First-principles data

| compound | method | remark | d(Mo)_min at the bottom of the step [Å] | atoms-in-molecules (Bader) charge at the step foot [e] | size of the Hirshfeld local spin moment at the step foot [μ_B] |
|---|---|---|---|---|---|
| isolated Mo adatom at an Ag-alloyed close-packed step edge on Mo(110) (Ag in alternate edge sites) | r2SCAN+rVV10 | the adatom is metastable, as it's lower once it enters or rearranges the surface; the slab's magnetism may be an artefact; the added element's arrangement is assumed | 2.41 | -0.10 | 0.02 |